adsorbate-free hexagonal La$_2$O$_3$(0001), surface O atom (bonded to 4 La; 0.7 Å below the adsorbate-free surface's top heavy atom) beside intact adsorbed acetylacetone (enol), surface coverage 0.83 nm⁻² / r2SCAN ΔSCF on r2SCAN+rVV10 geometries (remark: its lab check passed, but had no case like this; the substrate's O line converged slowly; at best metastable, as a reacted form is lower) / initial-state component of the O 1s binding energy shift with respect to the substrate line: -0.22 eV
α-cristobalite SiO$_2$(101) surface with 4.9 single silanol groups per nm², O atom (in C4H10O2Sb; bonded to C and Sb) of the adsorbed product of the step O-H* + Sb(OEt)3 → O-Sb(OEt)2* + EtOH, surface coverage 0.61 nm⁻² / r2SCAN ΔSCF on r2SCAN+rVV10 geometries (remark: its lab check passed, but had no case like this; the product may have lower forms) / initial-state component of the O 1s binding energy shift with respect to the substrate line: -0.53 eV